When SrNbNO2 (P4mm) (on the lattice of BaNbNO2) is calculated with HSE06, the mean nearest-neighbour (NN) spacing is 2.062 Å and the average distance from the Sr site to its 12 nearest neighbors is 2.995 Å.

When ordered Hf2Ga0.5Al0.5N (P-6m2) is calculated with r²SCAN, the electron-phonon resistivity at 300 K is 23.4 micro-ohm cm.

When Pt9Cd2In (P-3m1) is calculated with r²SCAN, the crystallographic density D_x is 18.02 g/cm³, the mean nearest-neighbour (NN) spacing is 2.826 Å, the unit-cell edge length a is 5.669 Å, the length of lattice vector c is 6.940 Å, the average distance from In to its 12 nearest neighbors is 2.829 Å and the average distance from Cd to its 12 nearest neighbors is 2.837 Å.

When HgSnS (P3m1) is calculated with r²SCAN, the atomic volume is 27.5 Å3/atom.

When Ba3Sr2N2S2 (Cm) is calculated with mBEEF (remark: doubtful: it relaxed to a cell whose proportions differ from the given one's by over 8%), the atomic volume is 29.1 Å3/atom.

When HfTiNbGe (P4mm) is calculated with r²SCAN (remark: without LO-TO splitting), the ω_max(Γ) is 253 cm-1.

We ran MACE-MPA-0 (machine-learned potential) on AgIn3As2S2 (P-4m2) and found that its atomic volume is 27.6 Å3/atom.

We ran GGA-PBEsol on Ag2HgSnSe4 (I-42m) and found that its E_form is -0.21 eV atom⁻¹.

When In2GaAlP3Sb (Cm) is calculated with HSE06, the wavenumber of the lowest-lying optical phonon at the Brillouin zone centre (negative if imaginary) is 63.02 cm-1.

When Hf3Rh6Zn2Ga (Immm) (at a pressure of 15 GPa) is calculated with r²SCAN, the unit-cell edge length a is 4.307 Å, the unit cell dimension b is 6.133 Å, the length of lattice vector c is 12.91 Å, the crystallographic density D_x is 13.18 g/cm³, the mean nearest-neighbour (NN) spacing is 2.636 Å and the min. Zn–1NN distance is 2.647 Å.

When Rh2Cu3 (R-3m) is calculated with HSE06, the wavenumber of the lowest-lying optical phonon at the Brillouin zone centre (negative if imaginary) is 66.96 cm-1.

When InGaS2Se (Cmc21) is calculated with SevenNet-0+D3(BJ) (machine-learned potential), the E_form is -0.68 eV atom⁻¹.

We ran CAM-B3LYP on RbSrH2F (P4/mmm) (on the lattice of RbCaH2F) and found that its wavenumber of the lowest-lying optical phonon at the Brillouin zone centre (negative if imaginary) is -120.3 cm-1.

When Zn3Si2GeP6 (C2) is calculated with r2SCAN+SOC, the harmonic mean of the directional hole effective masses is 0.273 mₑ and the formation energy referenced to the P-4m2 phases of ZnGeP2 and ZnSiP2 is -0.536 meV atom⁻¹.

When B2S3 (Cmc21) is calculated with r2SCAN+D3(BJ), the harmonic mean of the directional hole effective masses is 0.471 mₑ.

We ran LDA on ordered Ga0.75Al0.25P0.5As0.5 (Amm2) (remark: doubtful: it includes the strain energy of another functional's geometry) and found that its E_form is -0.39 eV atom⁻¹.

When NiAuIn2 (P-3m1) is calculated with r²SCAN, the crystallographic density D_x is 10.24 g/cm³, the mean nearest-neighbour (NN) spacing is 2.625 Å, the unit-cell edge length a is 4.178 Å, the length of lattice vector c is 5.205 Å and the average distance from the In site to its 6 nearest neighbors is 2.747 Å.

When Ni2CuGa4 (I4/mmm) is calculated with LDA, the E_form is -0.26 eV atom⁻¹.

We ran HSE06 on Al3BP4 (Amm2) (using the Ga3BP4 cell parameters) and found that its theoretical minimum direct energy gap is 1.826 eV.

When ZrWN (Imma) is calculated with GGA-PBEsol, the wavenumber of the lowest-lying optical phonon at the Brillouin zone centre (negative if imaginary) is 107.2 cm-1, the electron-phonon coupling strength λ is 0.408 and the average distance an electron travels between collisions at 300 K is 6.256 nm.

When CrAg5 (Cmmm) is calculated with r²SCAN, the E_form is 0.11 eV atom⁻¹.

We ran PET-OMAD-S (machine-learned potential) on CdZn2S2Se (R3m) and found that its atomic volume is 22.0 Å3/atom.

We ran GGA-PBEsol on PdNiCuIn (I-4m2) and found that its atomic volume is 13.9 Å3/atom.

When Sn6SiO8 (F-43m) is calculated with GGA-PBEsol, the B_0 is 42 GPa.